Simulation summary

Mn₃Ca₇F₂₀ in P2₁/c | r2SCAN+U (remark: the magnetic order is undecided) | total magnetic moment per atom 0.00 μ_B/atom
Co₂LaGe₂ in I4/mmm | GGA-PBE | total magnetic moment per atom 0.00 μ_B/atom
Sm4O4BrCl3 in P4mm | GGA-PBE (remark: 4f moments left out) | total magnetic moment per atom 0.00 μ_B/atom
Co₃NiO₃F₂ in P3m1 | r2SCAN+rVV10 | total magnetic moment per atom 0.11 μ_B/atom
BaSbO₅H₃ in P1 | r2SCAN+rVV10 | total magnetic moment per atom 0.00 μ_B/atom
V₂MnO₆ in C2/m | PBE+U (remark: the magnetic order is undecided) | total magnetic moment per atom 0.56 μ_B/atom
BaRh3Pb2 in P6mm | r²SCAN | total magnetic moment per atom 0.00 μ_B/atom
Li6PdBr8 in Fm-3m | r2SCAN+rVV10 | total magnetic moment per atom 0.00 μ_B/atom